r2SCAN meta-GGA gives the (10-11) surface of AuAg (P-3m1) (9.6 Å film) a density of states within about 0.2 eV of the Fermi energy of 0.269 states/eV per atom.